Formula; Space group; Method; Remark; Result
Pd6GeBi2; Immm; r2SCAN meta-GGA; -; mean ε2 over 800–2500 nm (interband only, no Drude term) 38
orthorhombic lanthanum yttrium oxide; -; r2SCAN meta-GGA; -; "me* along a 2.3 mₑ; electron m* (∥ b) 2.3 mₑ; electron effective mass along c 9.5 mₑ"
cubic AgF6GaTl2; Fm-3m; r2SCAN meta-GGA; -; r2SCAN band gap without spin-orbit coupling 3.24 eV
rhombohedral AlCMn2; R3m; r2SCAN meta-GGA; -; maximum spin moment within an atomic sphere 2.34 Bohr magnetons
orthorhombic Ni5Zn; Cmmm; r2SCAN meta-GGA; metallic, and in good metals electrons carry most of the heat; "Pugh ratio (K/G) 2.25; longitudinal sound velocity 5.86 km/s; transverse sound velocity 3.10 km/s; Debye velocity 3.46 km/s; Debye temperature TD 466 K; minimum lattice thermal conductivity κ_min 1.4 W m⁻¹ K⁻¹"
orthorhombic B2K3O6Sm; Pnma; r2SCAN shifted to the HSE06 gap; 4f levels left out; "direct optical absorption onset E_onset at 1 μm⁻¹ 6.29 eV; calculated optical absorption onset relative to Eg 1.14 eV; direct optical absorption onset E_onset at 10 μm⁻¹ 7.03 eV; direct-transition absorption coefficient α(589 nm) 0.00 per μm; ideal solar cell efficiency for a 0.5 μm thick absorber with direct absorption only 0.0 %"
Hg3SeS2; Cmc21; r2SCAN+rVV10; -; "stiffness coefficient c44 10.9 GPa; stiffness coefficient c55 10.8 GPa; stiffness coefficient c66 11.8 GPa"
tetragonal CuRuSc2; P4/mmm; r2SCAN meta-GGA; -; "NN Sc–Cu separation 2.78 Å; NN Sc–Ru separation 2.78 Å"
orthorhombic Ba3Si2Zn3; Cmcm; r2SCAN meta-GGA; -; "mean Bader effective charge QB of Ba 1.18 e; mean Bader effective charge QB of Zn -0.41 e; mean Bader effective charge QB of Si -1.15 e"
orthorhombic ClF2Li3; Immm; r2SCAN meta-GGA; -; "formation energy relative to the convex hull 29 meV atom⁻¹; E_coh 4.07 eV/atom; D_calc 2.34 g/cc"
Sr(SeH)I; P63mc; HSE06 hybrid DFT; -; "calculated minimum direct band gap 4.37 eV; calculated fundamental gap including spin–orbit effects 4.24 eV; calculated lowest direct bandgap including spin-orbit interaction 4.27 eV"
ScZrTiAl; P4/nmm; r2SCAN meta-GGA; -; "unscreened free-carrier plasma energy ħω_p 2.33 eV; minimum principal-axis bare plasma energy ħω_p,min 2.28 eV; lowest-energy plasmon 15.17 eV; LSPR quality factor −ε′/ε″ (λ = 633 nm) 0.01; solar-weighted absorptance of an optically thick sample 39 %; VLT (10 nm film) 20 %"
Ca2Pt3AgZn4; P-4m2; r2SCAN meta-GGA; -; "reflectivity at 450 nm 55 %; reflectivity at 550 nm 66 %; reflectivity at 633 nm 64 %; reflectivity at 650 nm 64 %"
rhombohedral Ge2O3; R-3; r2SCAN+rVV10 shifted to the HSE06 gap; -; "direct optical absorption onset E_onset at 1 μm⁻¹ 4.61 eV; calculated optical absorption onset relative to Eg 0.72 eV; direct optical absorption onset E_onset at 10 μm⁻¹ 4.65 eV; direct-transition absorption coefficient α(589 nm) 0.00 per μm; ideal solar cell efficiency for a 0.5 μm thick absorber with direct absorption only 0.0 %"
monoclinic BaCuPaS4; P2_1/m; r2SCAN shifted to the HSE06 gap; -; "calculated optical absorption onset relative to Eg 0.09 eV; direct optical absorption onset E_onset at 10 μm⁻¹ 1.74 eV; direct-transition absorption coefficient α(589 nm) 20 per μm; ideal solar cell efficiency for a 0.5 μm thick absorber with direct absorption only 28.7 %"
trigonal Co(BrO4)2·6H2O; P-3m1; r2SCAN+rVV10; -; E_f -0.6 eV/atom